First-principles data

Within r²SCAN, Hf3TaC [Pm-3m] is found to have a wavenumber of the lowest-lying optical phonon at the Brillouin zone centre (negative if imaginary) of 99.67 cm-1.

MoTiSiGe3 [C2] (-2.25% biaxial strain in the (010) plane) was studied in PET-MAD-S 1.6 (machine-learned potential), where its wavenumber of the lowest-lying optical phonon at the Brillouin zone centre (negative if imaginary) equals 130.9 cm-1.

MgSiO3 [C2/m] was studied in rigid-ion Morse (force field), where its wavenumber of the lowest-lying optical phonon at the Brillouin zone centre (negative if imaginary) equals 150.2 cm-1.

CrNi3Zn2 [No. 123] (lattice parameters set to MoNi3Zn2 values) was studied in HSE, where its wavenumber of the lowest-lying optical phonon at the Brillouin zone centre (negative if imaginary) equals 98.09 cm-1.